Y3BiO4Cl4, two-dimensional crystal by DFT (PBE) (remark: doubtful: it includes the strain energy of another functional's geometry) → energy of mixing from BiOCl and YOCl as such sheets 12.11 meV/atom
Pt3CuAl4 (space group R3, rhombohedral), Sn atom occupying an Al lattice site (Sn_Al) (next to 1 Cu and 6 Pt), 25% Sn by DFT (PBE) → density of states within about 0.4 eV of the Fermi level 0.289 states/eV per atom